| crystal | space group | case | method | remark | result |
|---|---|---|---|---|---|
| YBiO4 | C2/c | - | DFT-HSE06 | - | calculated VBM–CBM gap 2.48 eV |
| NaCu3Se2 | P-3m1, #164 | - | DFT-PBEsol | doubtful | low-frequency dielectric constant 13.2 |
| ReNiB2 | Amm2, #38 | - | r2SCAN+rVV10 | - | density of states within about 0.2 eV of the Fermi energy 0.288 states/eV per atom; average vF 4.103 10⁵ m/s |
| cubic mercury telluride | F-43m, #216 | +2.4% (001) biaxial strain | WC | - | ΔE vs. the undeformed cell 4.617 meV per atom; mean in-plane stress (negative in compression) 0.882 GPa |
| Mg2ZnCd3O6 | P1, #1 | - | DFT-r2SCAN | doubtful | hole effective mass mh* harmonically averaged over directions 0.718 m_e |
| SrNiSeO6 | P312, #149 | - | PBEsol+DMFT | - | highest long-lived on-site d-electron moment in the paramagnetic (PM) phase 0.046 μB; largest instantaneous d-shell magnetic moment 1.176 μB |
| Mn3Ni | Pm-3m, #221 | - | DFT-PBEsol | doubtful | softest optical mode frequency at q = 0 (negative if unstable) 54.21 cm⁻¹ |
| BaCdSn | Cmcm, #63 | - | DFT-HSE06 | - | calculated VBM–CBM gap 0.00 eV |
| YPO2S | P3m1, #156 | - | MACE-MPA-0+D3(BJ) (machine-learned potential) | doubtful: it relaxed to a cell whose proportions differ from the given one's by over 8%; without LO-TO splitting | ω_max(Γ) 779 cm⁻¹ |
| CsClF6 | R-3m, #166 | - | PET-MAD-S 1.6+D3(BJ) (machine-learned potential) | - | formation energy per atom -1.34 eV per atom |
| Ca5NbO6 | C2/m, #12 | - | DFT-PBEsol | - | V/N 12.7 Å³/atom |
| ordered Sn0.25Ge0.125Si0.625 | P3m1, #156 | -0.8% (0001) biaxial strain | DFT-PBEsol | doubtful: the average over energy may be far from the value at the Fermi level itself, and can even change the other way | density of states within about 0.2 eV of the Fermi energy 0.109 states/eV per atom |
| ordered ZrAsTe0.5Se0.5 | Imm2, #44 | - | DFT (LDA) | - | density of states within about 0.4 eV of the Fermi energy 0.173 states/eV per atom |
| Ta3NbVN5 | P3m1, #156 | - | DFT-r2SCAN | - | formation energy per atom -1.30 eV per atom |
| ordered AlP0.5As0.5 | P3m1, #156 | +2.4% biaxial strain parallel to (0001), zero out-of-plane strain | GLLB-SC | - | calculated VBM–CBM gap 2.98 eV |
| ordered In0.6Al0.4P0.8Sb0.2 | R3m, #160 | in the In3Ga2P4Sb lattice | DFT-PBEsol | - | density of states within about 0.2 eV of the Fermi energy 0.082 states/eV per atom |
| ordered Hf0.75Zr0.25C | Pmmm, #47 | in the Hf3TaC4 lattice | DFT-r2SCAN | - | mean NN distance 2.287 Å; avg. NN distance at the Zr site (6 neighbors) 2.302 Å |
| BaIr2Sb2 | I4/mmm | - | DFT-PBEsol | - | softest optical mode frequency at q = 0 (negative if unstable) 72.84 cm⁻¹ |
| ordered Cd0.25Zn0.75Se0.25S0.5Te0.25 | Cm, #8 | - | DFT-PBEsol | - | V/N 23.4 Å³/atom |
| PbB2Se4 | I422, #97 | - | DFT-PBEsol | - | formation energy per atom -0.23 eV per atom |
| OsGa3 | P4_2/mnm, #136 | at a pressure of 3 GPa | PET-OMAD-S (machine-learned potential) | - | V/N 17.3 Å³/atom |
| AgSn2Sb3 | Cc, #9 | - | DFT-PBEsol | - | density of states within about 0.4 eV of the Fermi energy 0.171 states/eV per atom |
| V2PtGa | P4/mmm, #123 | - | r2SCAN+SOC | - | formation energy per atom -0.47 eV per atom |
| BaRh2As | R-3m | on the lattice of BaRh2Sb | DFT-PBEsol | - | density of states within about 0.2 eV of the Fermi energy 0.432 states/eV per atom; average vF 3.831 10⁵ m/s; intraband plasma frequency ωp (isotropic average) 3.190 eV; basal-plane Drude plasma energy ħω_p 3.837 eV; ωp ∥ c 1.042 eV; direction-averaged resistivity scaling figure of merit (ρ0λ) 24.42 10⁻¹⁶ Ω m² |
| K2AgOI | P4/mmm, #123 | - | SevenNet-l3i5 (machine-learned potential) | without LO-TO splitting | ω_max(Γ) 382 cm⁻¹ |
| Ga6NP5 | Pmm2, #25 | - | r2SCAN+D3(BJ)-ATM | - | electron effective mass m* 0.15 m_e |
| LiY4Zn2Al | R-3m | - | r2SCAN+D3(BJ) | - | V/N 23.1 Å³/atom |
| RaAl2Br6 | R3 | - | HSE06+D3(BJ) | - | compression modulus 10 GPa |
| Zr4AgGa | I422, #97 | - | DFT (LDA) | - | calculated VBM–CBM gap 0.00 eV |
| HgSiN2 | I-42d | - | LAK | - | calculated VBM–CBM gap 1.10 eV |
| Mg6AuGa | I4/mmm | - | DFT-r2SCAN | - | formation energy per atom -0.18 eV per atom |
| Ga2S2Te | I4_1md, #109 | uniaxial [100] strain of -3% | DFT-HSE06 | - | calculated Eg^dir 2.988 eV |